Calculated properties

formula & space group & functional & remark & E_form [eV per atom] \\
\hline
SrCa2In2As4 & C2/m, no. 12 & TM & doubtful: it includes the strain energy of another functional's geometry & -0.80 \\